Simulation summary

Crystal	Symmetry	System	Method	Remark	Result
rutile TiO2	P42/mnm	Au on Ti's site, net spin 0 μB at charge -1 and 1 μB at charge -2	HISS	depends on the cell's size; a lower state was found; this method missed its lab check	charge-state transition level (-/2-) referenced to the VBM 2.83 eV; charge-state transition level (-/2-) under the CBM 1.33 eV
the aqueous cleavage of the Ge-Si bond of Ge(SiH3)2(OH)-SiH3 (a cluster model of SiGe) by NH2O⁻	-	3 further explicit waters, etchant at 1 mol/L, associative path	PBE0-D3(BJ)/SMD//B3LYP-D4	this method missed its lab check; no saddle was found, so a constrained structure stands in for it	ΔG(isolated reactants → transition state 2) for cleavage of the Ge–Si bond at 25 °C 93.5 kJ/mol
Ge atom inserted into amorphous TaB2	-	initially placed in the largest voids and relaxed, averaged over sites	r2SCAN	a learned potential made the glass	q_Bader(Ge) at the energy minimum -0.21 e; atomic volume of Ge at its relaxed site from Bader analysis 14.4 Å3; magnetic moment on Ge at its relaxed site 0 μ_B; d_NN of Ge at its relaxed site 2.10 Å
polar o-ZrO2 co-doped on the cation sublattice with Sr (6.25%) and Nb (12.5%)	-	σ = 0, Zr26Nb4Sr2O64 SQS (one configuration), monodomain, direction 1 = longest axis, direction 3 = +P defined from the fluorite structure	r2SCAN+rVV10	-	clamped-ion e33 0.62 C/m²; internal-strain contribution to the piezoelectric constant e33 -2.08 C/m²; clamped-ion C33 422 GPa